Calculated properties

formula & system & theory & remark & molybdenum 3d5/2 electron binding energy below the Fermi level after calibration against a single experimental peak [eV] & Mo 3d5/2 binding energy shift relative to the substrate peak [eV] & initial-state Mo 3d5/2 chemical shift referenced to the substrate signal [eV] & Mo 3d5/2 core-level shift from the substrate line (final-state part only) [eV] \\
\hline
0.5 ML O(3-fold hollow)/Mo(110)-(2×1) & surface Mo atom (bonded to 2 O and 10 Mo, and to O of the adsorbate; 1.1 Å below the adsorbate-free surface's top heavy atom; Mo-O 2.04 to 2.07 Å, Mo-Mo 2.60 to 3.16 Å, Mo-adsorbate O 2.34 Å; one of 2 alike) beside reacted hexafluoroacetylacetone (enol) (split into C5HF6O2 (on Mo) and H (on O)), at a coverage of 0.89/nm² & r²SCAN ΔSCF on r²SCAN+rVV10 geometries & its lab check passed, but had no case like this; other products may be lower & 228.28 & 0.39 & 0.50 & -0.11 \\